HSE predicts that ZrAgZn2 (Fm-3m) has a calculated band gap E$_{g}$ of 0.00 eV.
GGA-PBEsol predicts that C6 Cr1 Mo2 Nb1 W2 (Cm, no. 8) has a calculated band gap E$_{g}$ of 0.00 eV.